compound, space group, case, theory, remark, result, measured
Fe(CO3)(O2), P1, -, r2SCAN+U+rVV10 and HSE06, -, static dielectric constant 10, -
Cu2Al6O5(BO3)4, Cm, -, r2SCAN, without LO-TO splitting, highest zone-center phonon frequency 1410 cm⁻¹, -
K2S5, P212121, -, r2SCAN + spin-orbit coupling, -, undoped conductivity over relaxation time (900 K) 4.7e-05 ×10¹⁸ per Ω m s, -
chalcopyrite CuGaSe2, -, electron transport, HSE06 + spin-orbit coupling, -, Seebeck coefficient at 900 K (doping 1e+18 per cm³) -369 μV/K; Seebeck coefficient at 900 K (doping 1e+19 per cm³) -186 μV/K; Seebeck coefficient at 900 K (doping 1e+20 per cm³) -68 μV/K, -
ramsdellite TiO2, -, -, HSE06, -, electronic permittivity 5.13; refractive index 2.26; birefringence 0.369; reflectance below the gap 0.150; electronic polarisability 4.70 Å³ per formula unit, "TiO2 (anatase, I41/amd): refractive index = 2.52 (mean index); TiO2 (rutile, P42/mnm): electronic permittivity = 7.3 (square of refractive index), size of the birefringence = 0.287 (at 589 nm)"
ordered AgCd0.5Zn1.5GaS4, P1, -, r2SCAN, signs depend on the cell's orientation, second-harmonic coefficient (d11) 15.3 pm/V; second-harmonic coefficient (d12) -5.56 pm/V; second-harmonic coefficient (d13) -5.24 pm/V; second-harmonic coefficient (d32) 2.70 pm/V; second-harmonic coefficient (d31) -1.97 pm/V; second-harmonic coefficient (d22) -1.77 pm/V, -
Ca4DyO(BO3)3, Cm, -, r2SCAN, -, elastic constant (C44) 28.2 GPa; elastic constant (C55) 47.0 GPa; elastic constant (C66) 55.7 GPa; elastic constant (C15) 5.4 GPa; elastic constant (C25) 0.7 GPa; elastic constant (C35) 4.5 GPa, -
Mg3Nb2O8, Cmce, at 300 K, r2SCAN, -, lattice thermal conductivity 8.9 W/(m K); isotopically pure lattice thermal conductivity 8.9 W/(m K); lattice thermal conductivity in 100 nm grains 5.5 W/(m K); lattice thermal diffusivity 3.5 mm²/s; isochoric heat capacity 2.56 MJ/(m³ K); heat capacity weighted anharmonic linewidth percent of frequency 1.7, -